crystal & space group & case & theory & remark & result \\
\hline
a-In–Ga–Zn–O with cation ratio In:Ga:Zn = 3:1:1 & - & In atom (with a share of the trapped electrons; neighbours O at 2.10, 2.25, 2.28 and 2.29 Å; nearest metal In at 2.78 Å; 4.9 Å from the defect) at interstitial H (charge -1; as a hydroxyl; nearest metals Zn at 2.5 Å, Ga at 2.5 Å, Zn at 2.5 Å, In at 2.6 Å and In at 2.8 Å) & r2SCAN meta-GGA & such values missed their lab check, which had only other elements; a learned potential made the glass; it may ionize in a larger cell; metals trap two of the electrons, and in HSE06 such forms are almost never as stable as charge +1; includes a lasting rearrangement of the glass & quadrupole coupling constant C_Q of ¹¹⁵In -217 MHz; quadrupole asymmetry parameter η 0.62 \\
substitutional ruthenium on an iridium site in a-Ir45Ta55 & - & site-averaged & r2SCAN meta-GGA & not checked against measurements; a learned potential made the glass; only 2 sites gave a value; sites were chosen for an easy hop of the host's atom & binding energy to a neighboring Ir vacancy (positive = attractive) -0.07 eV; energy barrier for hopping into an adjacent Ir vacancy 0.93 eV \\
(CH3)3CN(ads) → CH3C(CH2)(CH3)N(ads) + H(ads) on Si-terminated tetragonal WSi2(112) & - & - & optB88-vdW//rev-vdW-DF2 & not checked against measurements & energy of reaction with all species adsorbed separately -0.52 eV \\
gas-phase dissociation InMe(NH2)2⁺ → InMe(NH2) + NH2⁺ & - & - & ωB97M-V//ωB97X-D3(BJ) & not checked against measurements; a structure keeps a stray imaginary mode & energy of dissociation at 0 K 6.11 eV \\
aqueous [Zr(O2)2(H2O)4] & - & distorted dodecahedral, singlet, ligand bound by 4 O; ligand, in any protonation state: peroxide & ωB97M-V/SMD//B3LYP-D4 with no outer waters & - & Zr IAO atomic charge 1.63 e; IAO ligand charge q(O2), mean per ligand -1.16 e; mean IAO partial charge on the H₂O ligands 0.17 e; most positive H atomic charge (IAO) 0.438 e \\
Ge–H oxidation reaction between the germanium model cluster GeH(GeH3)(OH)-H and H2O2 in water & - & one-step oxidation, [etchant] = 1 M, 3 extra explicit H2O & r²SCAN-D4/SMD//B3LYP-D4 & this method missed its lab check & ΔG(separated reactants → reactant complex) at 25 °C 17.1 kJ mol⁻¹; relative Gibbs free energy of the TS (separated reactants = 0, 25 °C, forms Ge-O and H-O, breaks Ge-H and O-O, transfers 4 H) 81.7 kJ mol⁻¹; ΔG(separated reactants → product complex) at 25 °C -366.7 kJ mol⁻¹ \\
gaseous Hf(OMe)4 & - & - & PBE0-D3(BJ) & - & Hf-L bond length (L bound through O) 1.915 Å; intrinsic atomic orbital partial charge on the central hafnium 1.58 e; q(Hf) of the central atom from Bader analysis 2.69 e \\
reaction Ni(CO)* → Ni* + CO* on Ni-terminated δ-Ni2Si(100) (axes b < a < c) & - & - & rev-vdW-DF2 & this method puts whole depositions too far uphill & energy of reaction with all species adsorbed separately 0.04 eV \\
fluorinated monoclinic HfO2(-111), with 18.3 F per nm² & - & surface Hf atom (bonded to 5 F and 3 O; 2.0 Å below the adsorbate-free surface's top heavy atom) beside intact adsorbed acetylacetone (enol), coverage 0.76 per nm² & r²SCAN+rVV10 & the surface is metastable, as it has a lower form; a bond of the surface opens & shortest Hf–F bond length 1.93 Å; distance from Hf to its farthest bonded F neighbor 2.58 Å; shortest Hf–O bond length 2.01 Å; distance from Hf to its farthest bonded O neighbor 2.12 Å \\
isolated As⁰–Lu⁰ atom pair & - & zero of energy at infinitely separated atoms, lowest electronic state obtained & scalar-relativistic r²SCAN & not checked against measurements & interatomic potential at 0.8 Å 472.7 eV; interatomic potential at 0.9 Å 289.1 eV; interatomic potential at 1 Å 181.5 eV; interatomic potential at 1.1 Å 114.9 eV; interatomic potential at 1.2 Å 73.33 eV; interatomic potential at 1.3 Å 47.07 eV \\
gaseous Ni(dmamp)⁺ & - & triplet, cation of: (1-dimethylamino-2-methyl-2-propoxo)nickel & PBE0-D3(BJ)//ωB97X-D3(BJ) & the singlet is spin-contaminated, so the true gap may differ much & singlet–triplet electronic energy gap (E_S − E_T) 0.32 eV \\
gas-phase dissociation WCl5(NHMe) → WCl5 + NHMe & - & - & ωB97M-V//ωB97X-D3(BJ) & not checked against measurements & 0 K bond dissociation energy 2.03 eV \\
antipolar o-HfO2 (Pbca) with 3.12% Ba cation substitution compensated by 1.56% vacancies on the O sublattice & - & on a (001) polar-phase template at +3% epitaxial strain, in its own energetically favored orientation, one Hf31BaO63 quasirandom configuration & r²SCAN+rVV10 & - & average QTAIM atomic charge of Ba 1.55 e; average QTAIM atomic charge of Hf 2.73 e; average QTAIM atomic charge of O -1.37 e \\
Ru & Fm-3m, No. 225 & under uniaxial tension along [111], all other stress components relaxed & r2SCAN meta-GGA & - & effective elastic modulus of the slowest sound wave at tensile strain ε = 2.5% 114.4 GPa \\
amorphous Al2O3 surface with an OH density of 7.2 nm⁻² & - & reaction [C6H4N3]* + MoO2Cl2 → Cl* + [C6H4N3]MoO2Cl at a full inhibitor layer of benzotriazole (bound by benzotriazole + OH* → C6H4N3* + H2O; 3.6 per nm²), less one molecule per cell,, 1.11 nm² slab cell, gas phase at 10 Pa & transition-state theory on HSE06-D3(BJ)//r²SCAN+rVV10 & not checked against measurements; from a constrained structure, not a true saddle; one patch of a glass that a learned potential made; the slab has a lower form; with estimated vibrations & log10 of the rate constant from the adsorbed state in s⁻¹ at 400 °C -1.5 \\
isolated Ge⁰–Lu⁰ atom pair & - & lowest-energy state found, separate α and β spatial orbitals & scalar-relativistic r²SCAN & - & expectation value of the S² operator with the atoms 0.35 Å apart 3.76; expectation value of the S² operator with the atoms 0.4 Å apart 0.76; expectation value of the S² operator with the atoms 0.45 Å apart 0.75; expectation value of the S² operator with the atoms 0.5 Å apart 0.75; expectation value of the S² operator with the atoms 0.6 Å apart 3.76; expectation value of the S² operator with the atoms 0.7 Å apart 3.77 \\
(O2)_i in amorphous In–Ga–Zn–O (In:Ga:Zn = 10:1:1) & - & - & r2SCAN meta-GGA & a learned potential made the glass; not checked against measurements, and a related check on crystals missed & standard deviation over sites beside voids of the effective correlation energy U 0.36 eV \\
Rh2Si & Pnma, No. 62 & antisite Si on the Rh sublattice, multiplicity 4, point symmetry .m., most stable such form found & PBEsol + dilute-defect thermodynamics with r²SCAN vibrations & not checked against measurements & log10 of the equilibrium defect concentration per lattice site at 400 °C in the stoichiometric crystal -17.7; log₁₀ of the thermal-equilibrium defect concentration per lattice site at 400 °C for an 0.2 at.% Rh excess -26.5; log₁₀ of the thermal-equilibrium defect concentration per lattice site at 400 °C for an 0.2 at.% Si excess -3.1 \\
clean GaAs (110) facet & - & reaction Sb (adatom) + As (top layer) → Sb (top layer) + As (adatom) (incorporation of an adatom), surface cell area 1.35 nm² & RPBE//r²SCAN+rVV10 & not checked against measurements & reaction energy for incorporation (negative = exothermic) 0.23 eV \\
bare amorphous InGaZnO4 & - & C atom (bonded to H, O and 2 C) of intact adsorbed AlMe2(OiPr), coverage 0.86 per nm² & PBEsol ΔSCF on r²SCAN+rVV10 geometries & its lab check passed, but had no case like this; one small patch, and a learned potential made the glass & C 1s binding energy (referenced to the vacuum level of the adsorbate-free surface, calibrated to one measured line) 291.97 eV \\
p(2×1)-O/Mo(110) (0.5 ML, threefold hollow) & - & O atom (in C5HF6O2; bonded to C, and to 3 Mo of the surface; one of 2 alike) of reacted hexafluoroacetylacetone (enol) (split into C5HF6O2 (on Mo) and H (on O)), adsorbed at an areal density of 0.89/nm² & r²SCAN+rVV10 & other products may be lower & O-C bond distance 1.35 Å; distance from O to the nearest surface Mo atom 2.13 Å; O-Mo bond length to surface (max) 2.34 Å; vertical offset Δz from the highest non-H atom of the pre-adsorption surface 0.4 Å \\
a-Si3N4 with 4.3 NH2/nm² and 4.3 NH/nm² & - & tetrakis(dimethylamido)hafnium adsorbed on a full inhibitor layer of methanesulfonic acid (bound by MeSO3H + NH2* → CH3SO3* + NH3; 3.4 per nm²), 1.16 nm² surface unit cell & transition-state theory on ωB97M-V//r²SCAN+rVV10 & not checked against measurements; one patch of a glass that a learned potential made; the slab has a lower form; with estimated vibrations & log10 of the molecular desorption rate constant in s⁻¹ at 150 °C 12.9 \\
reaction Ru(chd)(CO)3* → Ru(cyclo[CH2CHCHCHCHCH])(CO)3* + H* on Ru/Si-terminated CsCl-type RuSi(110) & - & chd: 1,3-cyclohexadiene & optB88-vdW//rev-vdW-DF2 & the same calculation in rev-vdW-DF2 missed its lab check; the barrier may be too low, as DFT didn't follow the whole path & activation energy (E_a) relative to the adsorbed reactant state 0.92 eV; E_TS relative to the gas-phase reactant 0.19 eV \\
gaseous CF3COMe & - & name: 1,1,1-trifluoroacetone & B2GP-PLYP-D3(BJ)//ωB97X-D3(BJ) & - & ionization energy without geometry relaxation 11.00 eV; adiabatic ionisation potential (AIP) 10.49 eV; electron affinity E(optimized neutral) − E(optimized anion) 0.15 eV \\
Σ = 17 [001](410) symmetrical tilt boundary in NaCl-type HfN & - & - & r2SCAN meta-GGA & not checked against measurements & Griffith work of fracture to the crystal's plain, relaxed surfaces 1.99 J m⁻²; Griffith work of fracture of the perfect crystal on the boundary planes 3.99 J m⁻² \\
vacancy-compensated Co-doped Pca2₁ HfO2, Co on 6.25% of cation sites and vacancies on 3.12% of O sites & - & cell relaxed to zero stress, single Hf30Co2O62 SQS, lowest-energy polarization inversion path found with no imposed uniformity, 32 f.u. & r2SCAN meta-GGA & not checked against measurements & polarisation switching barrier 37.6 meV per formula unit \\
gas-phase reaction Ge(iPrCp)2 → Ge(iPrCp) + iPrCp & - & - & PBE0-D3(BJ) & not checked against measurements & ΔH_diss(298 K) of the bond 263.0 kJ mol⁻¹; reaction entropy change at 298 K, 1 bar 218 J/(mol K) \\
alpha-quartz SiO2 & P3221, No. 154 & defect pair of As replacing Si and an O vacancy, total magnetic moment 1 μB for q = +2 and 0 μB for q = +1, metastable configuration at q = +1 & HSE06 hybrid DFT & it has rearranged away from the named sites; an unsure charge correction & double donor level (+2/+1) above E_v 1.04 eV; double donor level (+2/+1) below E_c 6.78 eV \\
Zr–O bond cleavage by HCl in the zirconium silicate cluster model Zr(OH)3-OSi(OH)3 in aqueous solution & - & 3 extra explicit H2O, [preassociated etchant] = 1 M, via initial coordination of the entering group to the metal & B3LYP-D4/C-PCM & this method missed its lab check; the vibrations don't confirm a saddle; the metal has fewer neighbors than in many solids, so may react far more easily than its film; the metal may hold too few waters; ωB97M-V's barriers on metals are below measured ones; forms with a further bridge, which can be much lower, were left out & ΔG(lower → upper point) at T = 25 °C using the barrier-determining pair from ωB97M-V 65.5 kJ mol⁻¹ \\
atomic Cl adsorbed on bare 4H-SiC(11-20) & - & areal density of adsorbates: 0.93 nm⁻² & r²SCAN+rVV10 & - & shortest Cl_ads–Si_surf bond distance 2.06 Å \\
unsupported (110) nanosheet comprising 12 cationic layers of c-ZrO2 (Fm-3m) & - & adsorbate-free, no symmetry breaking allowed & LDA on r²SCAN+rVV10 geometries & not checked against measurements & energy of the uncleaved crystal above the bulk monoclinic phase (space group P21/c) 94.9 meV per cation \\
a-In–Ga–Zn–O with cation ratio In:Ga:Zn = 5:1:3 & - & In atom (bonded to 6 O; 2.60 Å from the defect) at interstitial H (charge -1; as a hydroxyl; nearest metals In at 2.5 Å, In at 2.6 Å, In at 2.6 Å, In at 2.7 Å and Zn at 3.4 Å) & HSE06 on r²SCAN geometries & such values missed their lab check, which had only other elements; a learned potential made the glass; it may ionize in a larger cell; metals trap two of the electrons, and in HSE06 such forms are almost never as stable as charge +1; includes a lasting rearrangement of the glass & quadrupole coupling constant C_Q of ¹¹⁵In -180 MHz \\